Calculated properties

non-crystalline In–Ga–Zn oxide with [In]:[Ga]:[Zn] = 3:1:1, In atom (bonded to 5 O; 2.79 Å from the defect) at an O vacancy with one H 2.7 Å away (charge -1; as H on metal; the missing O was bonded to 4 In; the metals nearest to the vacant site are In at 1.9 Å, In at 2.3 Å, In at 2.6 Å, In at 2.7 Å and In at 2.8 Å); r2SCAN (remark: not checked against measurements; a learned potential made the glass; it may ionize in a larger cell; metals trap two of the electrons, and in HSE06 such forms are almost never as stable as charge +1; without the cell's charged background, about 0.2 eV higher per unit of positive charge; with the core hole its sign may differ); initial-state In 1s binding-energy shift (relative to its element's mean in the defect-free film): -0.41 eV; initial-state In 1s binding-energy shift (relative to the same atom without the defect): 0.02 eV
amorphous In-Ga-O with In:Ga = 2:1, In atom (bonded to 5 O; 3.51 Å from the defect) at interstitial H (charge -1; as H on metal; nearest metals Ga at 1.5 Å, In at 2.5 Å, Ga at 2.6 Å, Ga at 3.1 Å and In at 3.4 Å); r2SCAN (remark: not checked against measurements; a learned potential made the glass; usually not the lowest form at this charge; includes a lasting rearrangement of the glass; without the cell's charged background, about 0.2 eV higher per unit of positive charge; with the core hole its sign may differ); initial-state In 1s binding-energy shift (relative to its element's mean in the defect-free film): -0.04 eV; initial-state In 1s binding-energy shift (relative to the same atom without the defect): -0.11 eV
non-crystalline In–Ga–Zn oxide with [In]:[Ga]:[Zn] = 1:3:6, In atom (neighbours O at 2.05, 2.08, 2.16, 2.22 and 2.22 Å; nearest metal Zn at 2.97 Å; 2.37 Å from the defect) at an O vacancy (charge +2; the missing O was bonded to 1 In and 3 Zn; nearest metals Zn at 2.2 Å, Zn at 2.2 Å, Zn at 2.3 Å, In at 2.4 Å and Zn at 3.0 Å); r2SCAN (remark: not checked against measurements; a learned potential made the glass; includes a lasting rearrangement of the glass; without the cell's charged background, about 0.2 eV higher per unit of positive charge; with the core hole its sign may differ); initial-state In 1s binding-energy shift (relative to its element's mean in the defect-free film): 0.22 eV; initial-state In 1s binding-energy shift (relative to the same atom without the defect): 0.66 eV
amorphous In-Zn-O with In:Zn = 5:1, In atom (bonded to 6 O; 3.63 Å from the defect) at an O vacancy (charge +2; the missing O was bonded to 2 In and 1 Zn; nearest metals Zn at 2.1 Å, In at 2.5 Å, In at 2.5 Å, Zn at 2.6 Å and In at 3.4 Å); r2SCAN (remark: not checked against measurements; a learned potential made the glass; without the cell's charged background, about 0.2 eV higher per unit of positive charge; with the core hole its sign may differ); initial-state In 1s binding-energy shift (relative to its element's mean in the defect-free film): -0.26 eV; initial-state In 1s binding-energy shift (relative to the same atom without the defect): -0.16 eV
amorphous In-Ga-Zn oxide (In:Ga:Zn = 5:1:3), In atom (neighbours O at 2.03, 2.09, 2.12 and 2.39 Å; H at 1.80 Å; nearest metal Zn at 3.25 Å; 1.8 Å from the defect) at an O vacancy holding two H (charge 0; as two H on metals; the missing O was bonded to 2 In, 1 Ga and 1 Zn; nearest metals Zn at 2.1 Å, Ga at 2.1 Å, In at 2.2 Å, In at 2.3 Å and In at 3.4 Å); r2SCAN (remark: not checked against measurements; a learned potential made the glass; with the core hole its sign may differ); initial-state In 1s binding-energy shift (relative to its element's mean in the defect-free film): -0.25 eV; initial-state In 1s binding-energy shift (relative to the same atom without the defect): 0.00 eV
non-crystalline In–Ga–Zn oxide with [In]:[Ga]:[Zn] = 3:2:1, In atom (bonded to 5 O; to 6 O without the defect; 3.96 Å from the defect) at an O vacancy (charge 0; the missing O was bonded to 4 In; nearest metals In at 1.7 Å, In at 2.1 Å, In at 2.1 Å, In at 2.3 Å and Ga at 3.3 Å); r2SCAN (remark: not checked against measurements; a learned potential made the glass; with the core hole its sign may differ); initial-state In 1s binding-energy shift (relative to its element's mean in the defect-free film): -0.13 eV; initial-state In 1s binding-energy shift (relative to the same atom without the defect): 0.07 eV
amorphous In-Ga-Zn oxide (In:Ga:Zn = 2:1:1), In atom (neighbours O at 2.06, 2.15, 2.20 and 2.25 Å; H at 1.77 Å; nearest metal Zn at 3.03 Å; 1.77 Å from the defect) at an O vacancy with one H 2.6 Å away (charge -1; as H on metal; the missing O was bonded to 2 In and 2 Zn; the metals nearest to the vacant site are Zn at 1.6 Å, In at 1.9 Å, In at 2.1 Å, Zn at 2.5 Å and Zn at 3.5 Å); r2SCAN (remark: not checked against measurements; a learned potential made the glass; metals trap two of the electrons, and in HSE06 such forms are almost never as stable as charge +1; without the cell's charged background, about 0.2 eV higher per unit of positive charge; with the core hole its sign may differ); initial-state In 1s binding-energy shift (relative to its element's mean in the defect-free film): 0.18 eV; initial-state In 1s binding-energy shift (relative to the same atom without the defect): -0.25 eV
non-crystalline In–Ga–Zn oxide with [In]:[Ga]:[Zn] = 1:1:2, In atom (with a share of the trapped electrons; neighbours O at 2.17, 2.18, 2.50 and 2.53 Å; nearest metal Zn at 2.66 Å; 1.79 Å from the defect) at an O vacancy holding one H (charge -1; as H on metal; the missing O was bonded to 1 In and 3 Zn; nearest metals Zn at 1.7 Å, In at 1.8 Å, Zn at 2.2 Å, Zn at 2.5 Å and Zn at 3.5 Å); r2SCAN (remark: not checked against measurements; a learned potential made the glass; it may ionize in a larger cell; metals trap two of the electrons, and in HSE06 such forms are almost never as stable as charge +1; without the cell's charged background, about 0.2 eV higher per unit of positive charge; with the core hole its sign may differ); initial-state In 1s binding-energy shift (relative to its element's mean in the defect-free film): -0.02 eV; initial-state In 1s binding-energy shift (relative to the same atom without the defect): -0.01 eV
amorphous In-Ga-Zn oxide (In:Ga:Zn = 4:1:1), In atom (bonded to 6 O; 3.83 Å from the defect) at an O vacancy (charge +2; the missing O was bonded to 3 In and 2 Zn; nearest metals In at 2.3 Å, Zn at 2.5 Å, In at 2.5 Å, Zn at 2.5 Å and In at 2.6 Å); r2SCAN (remark: not checked against measurements; a learned potential made the glass; includes a lasting rearrangement of the glass; without the cell's charged background, about 0.2 eV higher per unit of positive charge; with the core hole its sign may differ); initial-state In 1s binding-energy shift (relative to its element's mean in the defect-free film): -0.05 eV; initial-state In 1s binding-energy shift (relative to the same atom without the defect): 0.12 eV
amorphous In-Zn oxide (In:Zn = 2:1), In atom (with a share of the trapped electrons; neighbours O at 2.12, 2.12 and 2.18 Å; nearest metal In at 2.85 Å; 3.11 Å from the defect) at interstitial H (charge -1; as a hydroxyl; nearest metals Zn at 2.4 Å, In at 2.5 Å, Zn at 2.6 Å, In at 2.8 Å and In at 3.1 Å); r2SCAN (remark: not checked against measurements; a learned potential made the glass; metals trap two of the electrons, and in HSE06 such forms are almost never as stable as charge +1; includes a lasting rearrangement of the glass; without the cell's charged background, about 0.2 eV higher per unit of positive charge; with the core hole its sign may differ); initial-state In 1s binding-energy shift (relative to its element's mean in the defect-free film): 0.57 eV; initial-state In 1s binding-energy shift (relative to the same atom without the defect): -0.08 eV
amorphous In-Ga-O with In:Ga = 1:5, In atom (bonded to 6 O; 3.70 Å from the defect) at an O vacancy (charge +2; the missing O was bonded to 3 Ga; nearest metals Ga at 1.9 Å, Ga at 1.9 Å, Ga at 2.0 Å, Ga at 3.5 Å and Ga at 3.6 Å); r2SCAN (remark: not checked against measurements; a learned potential made the glass; without the cell's charged background, about 0.2 eV higher per unit of positive charge; with the core hole its sign may differ); initial-state In 1s binding-energy shift (relative to its element's mean in the defect-free film): -0.10 eV; initial-state In 1s binding-energy shift (relative to the same atom without the defect): 0.30 eV
amorphous In-Ga-O with In:Ga = 3:1, In atom (bonded to 5 O; 3.39 Å from the defect) at an O vacancy holding two H (charge 0; as two H on metals; the missing O was bonded to 3 In and 1 Ga; nearest metals Ga at 2.1 Å, In at 2.2 Å, In at 2.2 Å, In at 2.3 Å and In at 3.6 Å); r2SCAN (remark: not checked against measurements; a learned potential made the glass; with the core hole its sign may differ); initial-state In 1s binding-energy shift (relative to its element's mean in the defect-free film): -0.41 eV; initial-state In 1s binding-energy shift (relative to the same atom without the defect): -0.04 eV
amorphous In-Zn-O with In:Zn = 1:1, In atom (neighbours O at 2.09, 2.13, 2.13, 2.17 and 2.24 Å; nearest metal Zn at 2.89 Å), sample 7, generated by quenching, no defect introduced; r2SCAN (remark: not checked against measurements; a learned potential made the glass); initial-state In 1s binding-energy shift (relative to its element's mean in the defect-free film): -0.28 eV
amorphous In-Ga-O with In:Ga = 1:1, In atom (bonded to 5 O; 3.69 Å from the defect) at an O vacancy (charge 0; the missing O was bonded to 2 In and 1 Ga; nearest metals Ga at 1.6 Å, In at 2.0 Å, In at 2.3 Å, In at 3.6 Å and In at 3.7 Å); r2SCAN (remark: not checked against measurements; a learned potential made the glass; with the core hole its sign may differ); initial-state In 1s binding-energy shift (relative to its element's mean in the defect-free film): -0.01 eV; initial-state In 1s binding-energy shift (relative to the same atom without the defect): 0.03 eV
amorphous In2O3, In atom (bonded to 5 O and 1 H; to 6 O without the defect; 2.02 Å from the defect) at an O vacancy holding one H (charge -1; as H on metal; the missing O was bonded to 4 In; nearest metals In at 1.9 Å, In at 2.2 Å, In at 2.4 Å, In at 2.4 Å and In at 3.4 Å); r2SCAN (remark: not checked against measurements; a learned potential made the glass; it may ionize in a larger cell; metals trap two of the electrons, and in HSE06 such forms are almost never as stable as charge +1; includes a lasting rearrangement of the glass; without the cell's charged background, about 0.2 eV higher per unit of positive charge; with the core hole its sign may differ); initial-state In 1s binding-energy shift (relative to its element's mean in the defect-free film): 0.01 eV; initial-state In 1s binding-energy shift (relative to the same atom without the defect): 0.25 eV
amorphous In-Zn oxide (In:Zn = 1:2), In atom (bonded to 5 O; 2.75 Å from the defect) at interstitial H (charge +1; as a hydroxyl; nearest metals Zn at 2.4 Å, Zn at 2.5 Å, Zn at 2.6 Å, In at 2.7 Å and Zn at 3.0 Å); r2SCAN (remark: not checked against measurements; a learned potential made the glass; without the cell's charged background, about 0.2 eV higher per unit of positive charge; with the core hole its sign may differ); initial-state In 1s binding-energy shift (relative to its element's mean in the defect-free film): 0.06 eV; initial-state In 1s binding-energy shift (relative to the same atom without the defect): 0.12 eV
InGaZnO4 in the amorphous phase, In atom (bonded to 5 O; to 6 O without the defect; 2.13 Å from the defect) at an O vacancy (charge +2; the missing O was bonded to 3 In; nearest metals In at 2.1 Å, In at 2.2 Å, In at 2.4 Å, Ga at 3.2 Å and In at 3.3 Å); r2SCAN (remark: not checked against measurements; a learned potential made the glass; without the cell's charged background, about 0.2 eV higher per unit of positive charge; with the core hole its sign may differ); initial-state In 1s binding-energy shift (relative to its element's mean in the defect-free film): 0.37 eV; initial-state In 1s binding-energy shift (relative to the same atom without the defect): 0.50 eV
amorphous In-Ga-Zn oxide (In:Ga:Zn = 1:4:1), In atom (bonded to 6 O; to 5 O without the defect; 2.58 Å from the defect) at interstitial H (charge -1; as a hydroxyl; nearest metals Ga at 2.4 Å, Ga at 2.4 Å, Ga at 2.5 Å, In at 2.6 Å and Ga at 2.8 Å); r2SCAN (remark: not checked against measurements; a learned potential made the glass; metals trap two of the electrons, and in HSE06 such forms are almost never as stable as charge +1; includes a lasting rearrangement of the glass; without the cell's charged background, about 0.2 eV higher per unit of positive charge; with the core hole its sign may differ); initial-state In 1s binding-energy shift (relative to its element's mean in the defect-free film): -0.34 eV; initial-state In 1s binding-energy shift (relative to the same atom without the defect): -0.32 eV
amorphous In-Ga-Zn oxide (In:Ga:Zn = 10:1:1), In atom (bonded to 5 O; 2.85 Å from the defect) at interstitial H (charge -1; as H on metal; nearest metals Zn at 1.8 Å, In at 1.9 Å, In at 2.9 Å, In at 3.3 Å and In at 3.4 Å); r2SCAN (remark: not checked against measurements; a learned potential made the glass; the structure isn't a minimum in HSE06; usually not the lowest form at this charge; without the cell's charged background, about 0.2 eV higher per unit of positive charge; with the core hole its sign may differ); initial-state In 1s binding-energy shift (relative to its element's mean in the defect-free film): 0.03 eV; initial-state In 1s binding-energy shift (relative to the same atom without the defect): 0.06 eV
non-crystalline In–Ga–Zn oxide with [In]:[Ga]:[Zn] = 1:2:1, In atom (bonded to 5 O; to 6 O without the defect; 2.41 Å from the defect) at an O vacancy (charge +2; the missing O was bonded to 2 In and 1 Ga; nearest metals Ga at 2.4 Å, In at 2.4 Å, In at 2.4 Å, Zn at 3.0 Å and In at 3.6 Å); r2SCAN (remark: not checked against measurements; a learned potential made the glass; without the cell's charged background, about 0.2 eV higher per unit of positive charge; with the core hole its sign may differ); initial-state In 1s binding-energy shift (relative to its element's mean in the defect-free film): 0.40 eV; initial-state In 1s binding-energy shift (relative to the same atom without the defect): 0.52 eV
amorphous In-Ga oxide (In:Ga = 1:2), In atom (bonded to 4 O; to 5 O without the defect; 2.73 Å from the defect) at an O vacancy holding one H (charge +1; as H on metal; the missing O was bonded to 2 In and 1 Ga; nearest metals Ga at 1.9 Å, In at 2.7 Å, Ga at 3.0 Å, Ga at 3.2 Å and In at 3.2 Å); r2SCAN (remark: not checked against measurements; a learned potential made the glass; without the cell's charged background, about 0.2 eV higher per unit of positive charge; with the core hole its sign may differ); initial-state In 1s binding-energy shift (relative to its element's mean in the defect-free film): 0.26 eV; initial-state In 1s binding-energy shift (relative to the same atom without the defect): 0.42 eV
amorphous In-Ga-Zn oxide (In:Ga:Zn = 2:3:1), In atom (bonded to 5 O; 3.02 Å from the defect) at an O vacancy holding two H (charge +2; as one H on metal and a hydroxyl; the missing O was bonded to 2 In and 2 Ga; nearest metals Ga at 1.9 Å, Ga at 2.4 Å, In at 2.5 Å, In at 3.0 Å and In at 3.4 Å); r2SCAN (remark: not checked against measurements; a learned potential made the glass; without the cell's charged background, about 0.2 eV higher per unit of positive charge; with the core hole its sign may differ); initial-state In 1s binding-energy shift (relative to its element's mean in the defect-free film): 0.54 eV; initial-state In 1s binding-energy shift (relative to the same atom without the defect): 0.42 eV
amorphous In-Zn-O with In:Zn = 1:3, In atom (bonded to 5 O; 2.85 Å from the defect) at interstitial H (charge -1; as a hydroxyl; nearest metals Zn at 2.5 Å, Zn at 2.6 Å, Zn at 2.7 Å, Zn at 2.7 Å and Zn at 2.8 Å); r2SCAN (remark: not checked against measurements; a learned potential made the glass; it may ionize in a larger cell; metals trap two of the electrons, and in HSE06 such forms are almost never as stable as charge +1; includes a lasting rearrangement of the glass; without the cell's charged background, about 0.2 eV higher per unit of positive charge; with the core hole its sign may differ); initial-state In 1s binding-energy shift (relative to its element's mean in the defect-free film): -0.31 eV; initial-state In 1s binding-energy shift (relative to the same atom without the defect): 0.02 eV
non-crystalline In–Ga–Zn oxide with [In]:[Ga]:[Zn] = 2:1:3, In atom (bonded to 6 O; 3.26 Å from the defect) at an O vacancy holding two H (charge 0; as two H on metals; the missing O was bonded to 4 In; nearest metals In at 2.2 Å, In at 2.3 Å, In at 2.4 Å, In at 2.8 Å and Zn at 3.0 Å); r2SCAN (remark: not checked against measurements; a learned potential made the glass; with the core hole its sign may differ); initial-state In 1s binding-energy shift (relative to its element's mean in the defect-free film): 0.05 eV; initial-state In 1s binding-energy shift (relative to the same atom without the defect): 0.30 eV